Crystal & Symmetry & Case & Method & Remark & Result \\
\hline
Na2MgGeO4 & P2/m & - & r2SCAN+U & - & net moment 0.00 μB per atom \\
lithium magnesium arsenide (LiMgAs) & F$\bar{4}$3m & (311)-oriented surface & DFT-r2SCAN & perhaps lowered by a distortion & surface energy 0.11 J/m² \\